Computed values

DD-PBE0 on HSE06 geometries gives the B(Al) defect in w-aluminum nitride (spin-1/2 center with charge +1, near-Cs symmetry) a net spin on all the Al atoms of 0.01 electrons, a net spin on all the B atoms of 0.00 electrons and a net spin on all the N atoms of 0.99 electrons.

DD-PBE0 on HSE06 geometries predicts that Mg on Al's site next to interstitial H in alpha-Al2O3 (space group R-3c) (charge +2, spin 1, about C1 symmetry) has a net spin on all the Al atoms of -0.04 electrons, a net spin on all the H atoms of 0.00 electrons, a net spin on all the Mg atoms of 0.00 electrons and a net spin on all the O atoms of 2.04 electrons.